First-principles data

Calculations on an unsupported 6-cation-layer (100) slab cleaved from ferroelectric o-Hf0.5Zr0.5O2 (Pca21) (polar along c, Hf and Zr ordered in alternate layers, after adsorption of 2 H2O on each face of the 26 Å² cell) with r2SCAN+rVV10 (remark: this method missed its lab check) yield a surface energy (mean of both faces, relative to the crystal and free H2O at 0 K) of -0.07 J/m2.